Relaxed structures from a DFT study of these cases:
- H2O adsorbed on a full inhibitor layer of trimethoxy(phenyl)silane (bound by SiPh(OMe)3 + H* → SiC8H11O2* + CH4O; 2.5 per nm²) on amorphous HfO2 with 6.7 OH per nm²
- the reaction C8H11O3Si* + H2O → C8H12O3Si + OH* at a full inhibitor layer of trimethoxy(phenyl)silane (bound by SiPh(OMe)3 + H* → SiC8H11O2* + CH4O; 2.5 per nm²) on amorphous HfO2 with 6.7 OH per nm²
- the reaction C8H11O2Si* + H2O → C8H12O3Si + H* at a full inhibitor layer of trimethoxy(phenyl)silane (bound by SiPh(OMe)3 + H* → SiC8H11O2* + CH4O; 2.5 per nm²) on amorphous HfO2 with 6.7 OH per nm²

They can include metastable forms and reference structures, such as a clean host or a free molecule. Learned potentials proposed many of the starting structures, and made any amorphous part.

A slab (C24H46Hf28O70Si3), relaxed in r2SCAN+rVV10 with the first 49 atoms held:
171
Lattice="11.0452 0 0 -0.3012 10.8186 0 0 0 32.5" pbc="T T F"
H 3.936 6.808 6
O 4.147 7.473 6.655
H 0.503 1.544 7.021
H 2.618 3.776 7.005
O 1.034 0.885 7.479
O 1.971 3.436 7.627
H 6.892 8.544 7.691
O 1.544 9.102 7.869
O 9.528 8.735 8.066
Hf 3.057 7.979 8.209
H 4.377 10.627 8.22
O 2.018 6.307 8.3
O 4.565 9.685 8.312
O 6.901 8.257 8.61
Hf -0.088 9.996 8.559
O 10.165 4.413 8.75
Hf 2.333 1.742 8.914
O 4.261 1.958 8.916
Hf 1.026 4.792 8.981
H 6.879 6.044 8.958
O 9.872 0.572 9.287
O 6.962 5.309 9.578
O 7.571 2.533 9.751
Hf 8.725 8.243 9.782
O 1.72 0.124 9.932
Hf 5.617 9.168 10.042
O 1.548 3.061 10.13
Hf 8.717 4.309 10.109
O 3.958 7.954 10.117
Hf 5.618 2.347 10.356
O 9.403 6.454 10.389
O 10.53 9.066 10.431
O 5.564 0.263 10.567
Hf 8.797 1.012 10.78
O 7.66 9.826 10.836
O 0.983 5.385 10.872
O 5.046 4.194 10.951
O 6.887 7.56 10.973
O 9.74 2.813 11.216
Hf 6.206 5.764 11.69
O 1.466 8.172 11.661
Hf 0.733 10.249 11.7
Hf -0.152 6.857 11.828
Hf 0.517 3.438 11.92
O 7.726 4.499 11.956
O 4.279 2.079 12.061
O 6.846 1.814 12.203
Hf 3.387 7.977 12.179
O 5.192 9.052 12.168
O 9.97 0.164 12.259
O 0.983 1.48 12.344
O 4.174 6.114 12.332
O 10.293 5.025 12.594
O 2.814 10.179 12.555
Hf 5.155 0.306 12.658
Hf 4 4.012 12.729
Hf 7.387 8.695 12.746
O 9.41 8.107 12.756
O 2.084 3.809 13.198
O 6.801 6.854 13.473
O 6.682 10.452 13.498
Hf 7.466 3.112 13.609
O 5.731 4.21 13.605
O 0.467 9.913 13.726
O 0.396 6.865 13.886
Hf 10.806 1.077 14.005
O 8.865 1.734 14.214
O 3.011 8.113 14.226
O -0.064 3.159 14.28
O 4.393 0.281 14.547
Hf 10.216 5.152 14.577
Hf 10.165 8.598 14.71
Hf 2.269 10.108 14.729
H 5.771 4.927 14.814
O 7.985 8.796 14.832
O 8.291 4.622 14.856
O 3.2 5.11 15.014
Hf 7.93 0.156 15.135
O 1.576 1.226 15.108
O 6.554 1.86 15.1
Hf 1.869 3.366 15.226
Hf 1.949 6.803 15.372
Hf 7.354 6.781 15.439
O 9.654 10.535 15.401
O 9.424 6.849 15.535
O 3.822 2.797 15.569
O 5.855 5.381 15.739
O 0.751 5.089 15.821
O 0.949 8.556 15.855
Hf 4.999 1.291 16.228
H 8.226 3.681 16.358
O 6.026 8.022 16.374
H 5.165 7.647 16.602
H 6.086 9.599 16.643
O 6.257 10.601 16.641
O 3.06 10.382 16.685
Hf 4.283 4.664 16.786
O 3.27 6.633 16.976
O 8.218 3.148 17.186
O 5.49 2.984 17.443
H 0.06 1.618 17.478
H 6.452 3.176 17.462
O 2.4 3.821 17.464
H 8.924 3.528 17.728
H 3.367 7.231 17.732
O 7.77 6.221 17.757
H 9.518 7.361 17.807
H 0.356 9.501 17.755
H 9.752 5.626 18.032
C 9.104 6.468 18.268
Si 3.116 10.219 18.272
C 10.818 2.066 18.435
O 10.925 3.496 18.388
O 5.246 5.536 18.401
H 7.58 8.731 18.444
O 4.514 0.639 18.497
H 9.782 1.802 18.646
Si 1.36 4.177 18.658
O 3.749 8.768 18.718
O 1.112 5.792 18.798
C 0.387 9.878 18.774
H 5.966 9.235 18.905
Si 6.624 6.039 19.004
H 0.407 1.662 19.222
H 9.374 9.441 19.158
H 6.405 0.808 19.278
H 6.954 3.066 19.334
H 9.068 6.606 19.348
C 6.873 8.764 19.276
C 1.583 10.407 19.277
C 5.37 0.856 19.619
C 10.295 9.832 19.568
H 4.102 3.883 19.811
O 6.595 7.476 19.78
H 3.766 7.099 19.907
H 0.413 7.39 19.861
H 5.161 1.834 20.041
C 0.674 6.346 20.036
C 3.641 8.176 20.021
H 7.294 9.366 20.088
C 7.38 3.532 20.21
C 2.017 3.615 20.31
C 7.333 4.925 20.338
H 5.21 0.085 20.376
H 10.843 5.82 20.429
H 2.67 8.394 20.467
C 1.907 0.059 20.596
C 3.387 3.654 20.596
H 4.439 8.544 20.668
H 1.465 6.293 20.789
C 10.337 10.279 20.884
H 2.809 0.501 21.009
H 7.995 1.652 21.049
C 7.961 2.728 21.185
H 0.066 3.313 21.18
C 1.136 3.345 21.366
C 0.473 10.801 21.398
C 7.882 5.48 21.505
H 9.451 10.224 21.507
H 7.852 6.555 21.64
C 3.864 3.424 21.883
H 4.931 3.466 22.077
C 8.503 3.302 22.328
H 0.813 0.346 22.417
C 8.456 4.683 22.488
C 1.605 3.12 22.654
C 2.971 3.156 22.915
H 8.959 2.679 23.09
H 8.873 5.14 23.379
H 0.904 2.918 23.457
H 3.338 2.984 23.921

A slab (C24H44Hf28O69Si3), relaxed in r2SCAN+rVV10 with the first 49 atoms held:
168
Lattice="11.0452 0 0 -0.3012 10.8186 0 0 0 32.5" pbc="T T F"
H 3.936 6.808 6
O 4.147 7.473 6.655
H 0.503 1.544 7.021
H 2.618 3.776 7.005
O 1.034 0.885 7.479
O 1.971 3.436 7.627
H 6.892 8.544 7.691
O 1.544 9.102 7.869
O 9.528 8.735 8.066
Hf 3.057 7.979 8.209
H 4.377 10.627 8.22
O 2.018 6.307 8.3
O 4.565 9.685 8.312
O 6.901 8.257 8.61
Hf -0.088 9.996 8.559
O 10.165 4.413 8.75
Hf 2.333 1.742 8.914
O 4.261 1.958 8.916
Hf 1.026 4.792 8.981
H 6.879 6.044 8.958
O 9.872 0.572 9.287
O 6.962 5.309 9.578
O 7.571 2.533 9.751
Hf 8.725 8.243 9.782
O 1.72 0.124 9.932
Hf 5.617 9.168 10.042
O 1.548 3.061 10.13
Hf 8.717 4.309 10.109
O 3.958 7.954 10.117
Hf 5.618 2.347 10.356
O 9.403 6.454 10.389
O 10.53 9.066 10.431
O 5.564 0.263 10.567
Hf 8.797 1.012 10.78
O 7.66 9.826 10.836
O 0.983 5.385 10.872
O 5.046 4.194 10.951
O 6.887 7.56 10.973
O 9.74 2.813 11.216
Hf 6.206 5.764 11.69
O 1.466 8.172 11.661
Hf 0.733 10.249 11.7
Hf -0.152 6.857 11.828
Hf 0.517 3.438 11.92
O 7.726 4.499 11.956
O 4.279 2.079 12.061
O 6.846 1.814 12.203
Hf 3.387 7.977 12.179
O 5.192 9.052 12.168
O 9.954 0.161 12.27
O 0.978 1.47 12.33
O 4.173 6.113 12.332
O 10.289 5.029 12.582
O 2.814 10.179 12.563
Hf 5.16 0.309 12.652
Hf 4.005 4.009 12.727
Hf 7.382 8.691 12.746
O 9.407 8.104 12.757
O 2.092 3.801 13.183
O 6.783 6.862 13.481
O 6.679 10.453 13.495
Hf 7.463 3.124 13.639
O 5.729 4.207 13.613
O 0.462 9.911 13.723
O 0.381 6.865 13.888
Hf 10.799 1.071 13.989
O -0.064 3.155 14.228
O 3.009 8.104 14.227
O 8.863 1.734 14.252
O 4.412 0.272 14.554
Hf 10.196 5.15 14.563
Hf 10.157 8.597 14.711
Hf 2.273 10.1 14.722
O 8.273 4.665 14.82
H 5.741 4.95 14.825
O 7.979 8.79 14.823
O 3.169 5.117 15.004
Hf 7.926 0.135 15.133
O 1.589 1.219 15.077
O 6.569 1.86 15.148
Hf 1.865 3.351 15.203
Hf 1.922 6.799 15.363
Hf 7.372 6.756 15.447
O 9.654 10.533 15.412
O 3.853 2.815 15.532
O 9.435 6.856 15.554
O 5.808 5.414 15.74
O 0.728 5.06 15.811
O 0.961 8.573 15.844
Hf 4.991 1.291 16.229
O 6.206 8.014 16.565
H 9.914 2.981 16.705
O 3.064 10.443 16.687
O 6.29 10.626 16.684
Hf 4.224 4.694 16.774
H 6.176 9.622 16.768
H 0.262 1.885 16.987
O 3.148 6.585 17.019
H 5.446 7.644 17.03
O 2.354 3.737 17.431
C 10.487 2.436 17.467
O 5.32 2.99 17.518
H 0.304 10.027 17.45
H 9.779 5.399 17.637
O 7.783 5.986 17.733
H 3.3 7.223 17.733
H 9.833 1.678 17.907
H 9.523 7.104 18.045
H 5.956 3.108 18.228
C 9.154 6.089 18.195
Si 3.109 10.212 18.269
O 5.182 5.582 18.375
O 10.94 3.307 18.473
H 8.277 3.395 18.515
C 0.308 10.188 18.522
O 4.547 0.571 18.589
Si 1.361 4.003 18.685
O 3.736 8.745 18.673
H 9.227 9.966 18.684
O 1.112 5.612 18.899
Si 6.63 5.845 18.958
H 9.212 5.825 19.25
C 10.155 10.136 19.224
C 1.519 10.42 19.188
H 5.946 10.516 19.395
C 5.53 0.492 19.62
C 8.015 3.414 19.569
H 6.053 1.445 19.673
H 4.103 3.29 19.755
H 3.881 7.108 19.893
O 6.58 7.208 19.86
H 0.546 7.282 19.92
H 8.383 8.232 19.908
H 9.13 1.632 20.006
C 3.7 8.178 19.991
C 7.235 4.466 20.064
C 0.761 6.23 20.122
C 2.02 3.347 20.3
C 8.501 2.417 20.406
H 2.731 8.353 20.46
H 5.055 0.31 20.587
C 3.381 3.142 20.552
H -0.126 5.772 20.574
C 7.646 7.788 20.58
H 4.496 8.604 20.604
C 10.147 10.301 20.605
C 1.485 10.626 20.574
H 1.577 6.164 20.849
H 2.698 0.032 21.119
H 0.056 3.265 21.185
H 8.154 7.056 21.22
H 7.236 8.576 21.218
H 9.214 10.243 21.156
C 0.29 10.56 21.278
C 1.122 3.138 21.356
C 6.945 4.475 21.435
C 8.209 2.451 21.764
C 3.826 2.739 21.807
H 6.339 5.275 21.847
H 4.885 2.582 21.977
C 7.426 3.48 22.279
H 0.286 10.72 22.35
H 8.603 1.683 22.422
C 1.563 2.757 22.616
C 2.919 2.552 22.844
H 7.195 3.51 23.338
H 0.848 2.61 23.419
H 3.268 2.248 23.825

A slab (C16H34Hf28O67Si2), relaxed in r2SCAN+rVV10 with the first 49 atoms held:
147
Lattice="11.0452 0 0 -0.3012 10.8186 0 0 0 32.5" pbc="T T F"
H 3.936 6.808 6
O 4.147 7.473 6.655
H 0.503 1.544 7.021
H 2.618 3.776 7.005
O 1.034 0.885 7.479
O 1.971 3.436 7.627
H 6.892 8.544 7.691
O 1.544 9.102 7.869
O 9.528 8.735 8.066
Hf 3.057 7.979 8.209
H 4.377 10.627 8.22
O 2.018 6.307 8.3
O 4.565 9.685 8.312
O 6.901 8.257 8.61
Hf -0.088 9.996 8.559
O 10.165 4.413 8.75
Hf 2.333 1.742 8.914
O 4.261 1.958 8.916
Hf 1.026 4.792 8.981
H 6.879 6.044 8.958
O 9.872 0.572 9.287
O 6.962 5.309 9.578
O 7.571 2.533 9.751
Hf 8.725 8.243 9.782
O 1.72 0.124 9.932
Hf 5.617 9.168 10.042
O 1.548 3.061 10.13
Hf 8.717 4.309 10.109
O 3.958 7.954 10.117
Hf 5.618 2.347 10.356
O 9.403 6.454 10.389
O 10.53 9.066 10.431
O 5.564 0.263 10.567
Hf 8.797 1.012 10.78
O 7.66 9.826 10.836
O 0.983 5.385 10.872
O 5.046 4.194 10.951
O 6.887 7.56 10.973
O 9.74 2.813 11.216
Hf 6.206 5.764 11.69
O 1.466 8.172 11.661
Hf 0.733 10.249 11.7
Hf -0.152 6.857 11.828
Hf 0.517 3.438 11.92
O 7.726 4.499 11.956
O 4.279 2.079 12.061
O 6.846 1.814 12.203
Hf 3.387 7.977 12.179
O 5.192 9.052 12.168
O 9.944 0.157 12.273
O 0.968 1.466 12.337
O 4.171 6.108 12.335
O 10.3 5.025 12.594
O 2.807 10.181 12.559
Hf 5.153 0.308 12.654
Hf 7.388 8.698 12.733
Hf 4.015 4.013 12.756
O 9.407 8.086 12.776
O 2.095 3.784 13.173
O 6.742 6.879 13.463
O 6.688 10.452 13.484
Hf 7.456 3.114 13.638
O 5.735 4.201 13.668
O 0.456 9.9 13.72
O 0.388 6.863 13.888
Hf 10.795 1.063 13.995
O 3.042 8.106 14.216
O 8.863 1.732 14.264
O -0.063 3.15 14.259
O 4.422 0.24 14.556
Hf 10.23 5.145 14.579
Hf 10.179 8.58 14.736
Hf 2.269 10.092 14.725
O 8.273 4.702 14.805
O 7.962 8.76 14.815
H 5.782 4.934 14.966
O 3.192 5.083 14.986
Hf 7.928 0.116 15.129
O 1.576 1.198 15.088
O 6.572 1.814 15.139
Hf 1.868 3.327 15.209
Hf 1.972 6.782 15.338
Hf 7.436 6.72 15.369
O 9.649 10.512 15.405
O 3.859 2.771 15.519
O 9.472 6.834 15.617
O 0.772 5.08 15.797
O 0.997 8.568 15.824
O 5.856 5.425 15.861
Hf 4.99 1.272 16.235
O 3.077 10.447 16.688
O 6.31 10.581 16.697
Hf 4.211 4.628 16.801
H 9.515 2.953 16.852
H 6.274 9.623 16.931
O 3.214 6.615 16.972
O 6.703 7.751 16.952
H -0.026 2.013 17.062
H 0.414 10.445 17.329
O 2.301 3.652 17.367
O 5.42 2.983 17.455
H 6.086 7.294 17.534
C 10.251 2.602 17.584
H 3.457 7.305 17.608
H 10.709 6.25 18.095
H 1.004 7.408 18.215
H 9.756 1.922 18.285
H 5.774 3.161 18.329
O 10.788 3.708 18.276
Si 3.155 10.198 18.266
H 9.273 10.13 18.383
C 0.364 10.304 18.401
O 4.556 0.61 18.564
Si 1.313 4.006 18.623
O 3.925 8.781 18.614
O 4.622 5.128 18.712
C 0.47 6.611 18.737
C 10.167 10.125 18.998
O 1.378 5.569 19.081
H 3.973 5.635 19.207
C 1.542 10.259 19.161
H 5.915 10.549 19.445
C 5.537 0.571 19.599
H 6.111 1.497 19.567
H 0.043 7.026 19.653
H 3.922 3.187 19.927
H 4.84 7.459 19.875
C 4.027 8.185 19.911
C 1.789 3.075 20.165
H 3.093 7.68 20.174
C 10.076 9.92 20.369
C 1.426 10.073 20.546
H 5.051 0.501 20.574
C 3.112 2.888 20.583
H 10.776 2.84 20.748
H 4.26 8.927 20.677
H 9.108 9.767 20.833
C 0.766 2.705 21.048
C 0.184 9.91 21.145
H 2.307 10.065 21.177
C 3.398 2.376 21.843
H 4.43 2.27 22.163
H 0.119 9.772 22.217
C 1.048 2.185 22.305
C 2.368 2.026 22.709
H 0.239 1.907 22.97
H 2.593 1.636 23.695

A molecule (C8H12O3Si), relaxed in r2SCAN+rVV10:
24
C8H12O3Si
Si -1.014 0.341 -0.548
C 0.69 0.257 1.739
C 1.481 -0.383 2.685
C 1.647 -1.762 2.636
C 1.02 -2.5 1.639
C 0.228 -1.857 0.697
C 0.047 -0.469 0.731
H 0.568 1.333 1.778
H 1.971 0.194 3.46
H 2.266 -2.261 3.372
H 1.149 -3.575 1.596
H -0.255 -2.445 -0.079
C 0.66 -0.144 -2.585
O -0.654 -0.21 -2.049
H 0.638 -0.573 -3.587
H 1.008 0.89 -2.651
H 1.365 -0.713 -1.971
C -1.475 2.913 -1.12
O -0.75 1.939 -0.382
H -1.068 3.894 -0.876
H -1.375 2.748 -2.198
H -2.535 2.89 -0.858
O -2.609 0.028 -0.38
H -3.003 -0.536 -1.047

A slab (C16H34Hf28O67Si2), relaxed in r2SCAN+rVV10 with the first 49 atoms held:
147
Lattice="11.0452 0 0 -0.3012 10.8186 0 0 0 32.5" pbc="T T F"
H 3.936 6.808 6
O 4.146 7.474 6.655
H 0.503 1.544 7.021
H 2.618 3.776 7.005
O 1.034 0.885 7.479
O 1.971 3.436 7.627
H 6.892 8.544 7.691
O 1.544 9.102 7.87
O 9.528 8.735 8.066
Hf 3.057 7.979 8.209
H 4.377 10.627 8.22
O 2.018 6.307 8.3
O 4.565 9.685 8.312
O 6.901 8.256 8.61
Hf -0.088 9.996 8.558
O 10.165 4.413 8.75
Hf 2.333 1.742 8.914
O 4.261 1.958 8.916
Hf 1.026 4.792 8.981
H 6.879 6.044 8.958
O 9.872 0.572 9.287
O 6.962 5.309 9.578
O 7.57 2.533 9.751
Hf 8.725 8.243 9.782
O 1.72 0.124 9.932
Hf 5.617 9.168 10.042
O 1.548 3.061 10.13
Hf 8.717 4.309 10.109
O 3.958 7.954 10.117
Hf 5.618 2.347 10.356
O 9.403 6.454 10.39
O 10.53 9.066 10.431
O 5.564 0.263 10.567
Hf 8.797 1.012 10.78
O 7.66 9.826 10.836
O 0.983 5.385 10.872
O 5.046 4.194 10.951
O 6.887 7.56 10.973
O 9.74 2.813 11.216
Hf 6.206 5.764 11.69
O 1.466 8.172 11.661
Hf 0.732 10.249 11.7
Hf -0.152 6.857 11.828
Hf 0.517 3.438 11.92
O 7.726 4.499 11.956
O 4.279 2.08 12.061
O 6.846 1.814 12.203
Hf 3.387 7.977 12.179
O 5.192 9.052 12.168
O 9.952 0.157 12.266
O 0.969 1.47 12.332
O 4.168 6.108 12.331
O 10.297 5.023 12.59
O 2.815 10.186 12.559
Hf 5.146 0.306 12.654
Hf 4.003 4.016 12.738
Hf 7.379 8.698 12.737
O 9.403 8.086 12.772
O 2.091 3.777 13.197
O 6.734 6.876 13.458
O 6.68 10.455 13.493
Hf 7.464 3.107 13.635
O 5.723 4.167 13.645
O 0.459 9.902 13.719
O 0.393 6.854 13.885
Hf 10.798 1.065 13.995
O 3.036 8.112 14.218
O 8.861 1.722 14.253
O -0.067 3.151 14.264
O 4.423 0.279 14.559
Hf 10.233 5.14 14.576
Hf 10.172 8.58 14.726
Hf 2.27 10.113 14.728
O 8.28 4.688 14.808
O 7.951 8.755 14.818
H 5.78 4.903 14.906
O 3.202 5.093 14.995
Hf 7.926 0.112 15.139
O 1.583 1.209 15.073
O 6.594 1.835 15.191
Hf 1.873 3.348 15.235
Hf 1.972 6.791 15.346
Hf 7.434 6.713 15.372
O 9.645 10.507 15.395
O 3.824 2.773 15.617
O 9.472 6.832 15.603
O 0.765 5.07 15.819
O 5.873 5.38 15.804
O 0.977 8.565 15.823
Hf 4.987 1.281 16.26
O 3.051 10.443 16.675
O 6.297 10.565 16.696
Hf 4.235 4.688 16.823
H 9.978 2.946 16.869
H 6.252 9.615 16.948
O 3.185 6.623 16.985
O 6.707 7.664 16.983
H 0.345 1.89 17.186
H 6.435 3.299 17.426
O 5.518 3.017 17.501
O 2.377 3.772 17.461
H 6.116 7.175 17.578
H 0.33 9.615 17.608
C 10.567 2.449 17.652
H 3.405 7.254 17.688
H 0.201 7.148 17.782
H 9.933 1.709 18.146
H 10.202 5.767 18.168
Si 3.062 10.271 18.269
O 4.522 0.65 18.513
O 4.939 5.574 18.503
O -0.031 3.383 18.603
C -0.068 6.429 18.56
C 0.298 10.053 18.599
Si 1.416 4.138 18.736
O 3.691 8.827 18.717
H 9.241 9.692 18.838
O 1.077 5.71 18.981
H 5.477 5.06 19.11
C 1.476 10.561 19.167
C 10.14 10.097 19.293
H 10.58 6.983 19.415
H 5.877 10.579 19.39
C 5.511 0.609 19.549
H 6.073 1.54 19.501
H 4.189 3.152 19.557
H 3.892 7.195 19.93
C 3.464 8.194 19.992
H 2.395 8.122 20.2
C 2.248 3.663 20.333
C 1.71 0.305 20.448
C 3.581 3.265 20.448
H 5.026 0.532 20.523
C 10.093 10.657 20.565
H 3.955 8.759 20.788
H 2.595 0.723 20.916
C 0.505 0.356 21.138
H 9.157 10.691 21.111
H 0.453 4.073 21.448
C 1.492 3.765 21.508
C 4.146 2.997 21.692
H 5.19 2.711 21.765
H 0.472 0.806 22.123
C 2.042 3.474 22.75
C 3.377 3.095 22.845
H 1.434 3.553 23.644
H 3.815 2.882 23.814
